DFT results

According to r2SCAN+rVV10, orthorhombic Ba<sub>7</sub>Al<sub>4</sub>Sb<sub>9</sub> (Pmmn, orthorhombic) has a net magnetic moment of 0.00 μB/atom. At the r2SCAN level, cubic YCu<sub>6</sub>O<sub>8</sub> (Fm-3m, cubic) shows a net magnetic moment of 0.06 μB/atom. At the r2SCAN level, Li2B (Cmcm) shows a net magnetic moment of 0.00 μB/atom. According to r2SCAN, hexagonal Ni<sub>2</sub>TiSi (P6<sub>3</sub>/mmc, hexagonal) has a net magnetic moment of 0.00 μB/atom. According to r2SCAN, hexagonal SrLaGa<sub>4</sub> (P6/mmm, hexagonal) has a net magnetic moment of 0.00 μB/atom. According to HSE06, HfO2 (Pbcn) has a net magnetic moment of 0.00 μB/atom. At the r2SCAN level, trigonal Li<sub>3</sub>LaBi<sub>2</sub> (P-3m1, trigonal) shows a net magnetic moment of 0.00 μB/atom. At the r2SCAN level, FeAu (P4/mmm) shows a net magnetic moment of 1.56 μB/atom.